tetragonal perovskite BaTiO3, gold substitutional on barium
functional: DD-RSH-CAM
remark: the perfect host is probably unstable at 0 K
dNN(Au–O) at q = +1: 1.97 Å
distance of the Au atom from the lattice site, charge +1: 1.49 Å
dNN(Au–O) at q = -1: 2.61 Å
distance of the Au atom from the lattice site, charge -1: 0.21 Å